Computed values

According to DFT-HSE06, substitutional Au on the Hf site (Au_Hf) in ordered Hf0.5Zr0.5O2 [Pc, monoclinic] (total spin moment of 0 μB in the -1 charge state and 1 μB in the -2 charge state) (remark: the host also self-traps holes; such energies were too low in their lab check) has a vertical emission energy if radiative (hole capture at charge -2) of 1.72 eV and a vertical photoionization energy (hole release from charge -1) of 4.31 eV.